Simulation summary

| formula | symmetry | system | functional | result |
|---|---|---|---|---|
| BaSrCa2Zr2Ti2O12 | R3m | - | LAK | calculated band-gap energy 3.14 eV |
| EuHg(110) surface | Pm-3m, #221 | 10.7-Å-thick slab | PBEsol | workfunction 3.03 eV |